DFT results

At the PET-OMat-S+D3(BJ) (machine-learned potential) level, an In(Hg) center (next to 3 S and 1 Te) in Hg3S2Te (P3m1) (1 in 12) shows a ΔE_sub of -0.74 eV.
According to PET-MAD-S 1.6 (machine-learned potential), an Y(La) center in LaLiSb2 (P4/nmm) (1 in 8) has a ΔE_sub of 0.50 eV.
At the PBE level, an As(C) center (site 6 of 6) in C2SiTi (P3m1) (1 in 18) (remark: doubtful: it includes the strain energy of another functional's geometry) shows a ΔE_sub of 1.28 eV.
According to LDA, a S(F) center in fluorite CaF2 (1 in 16) (remark: doubtful: it includes the strain energy of another functional's geometry) has a ΔE_sub of 7.82 eV.
At the PBE level, Fe substituting for Ni in Pt2PdNiSi4 (Pm) (1 in 4) shows a ΔE_sub of -0.08 eV.
According to rev-vdW-DF2, an As(S) center (next to 3 Ta) in MoS2Se2Ta (P3m1) (1 in 8) (remark: doubtful: it includes the strain energy of another functional's geometry) has a ΔE_sub of 2.29 eV.
At the PET-OMat-S+D3(BJ) (machine-learned potential) level, an In(Hg) center in Cd2HgS2Se (P3m1) (1 in 4) shows a ΔE_sub of -0.70 eV.
At the PET-OMat-S+D3(BJ) (machine-learned potential) level, a Cl(S) center (site 2 of 2) in ordered ZnS0.5Se0.5 (R3m) (1 in 8) shows a ΔE_sub of 0.67 eV.
At the SevenNet-0 (machine-learned potential) level, a Mg(In) center in ordered In0.5Ga0.5Te (R-3m) (1 in 7) shows a ΔE_sub of -0.93 eV.
At the LDA level, a Mg(Bi) center (site 1 of 2) in ordered BiGa0.5Al0.5O3 (R3) (1 in 8) shows a ΔE_sub of -1.26 eV.
According to PBEsol, a W(Hf) center in CHfN3Zr3 (Pmmm) (1 in 4) has a ΔE_sub of 3.79 eV.
According to PBE, an In(Ge) center (4-fold site) in ordered Ge1.5Si1.5N4 (Imm2) (1 in 6) (remark: doubtful: it includes the strain energy of another functional's geometry) has a ΔE_sub of 2.72 eV.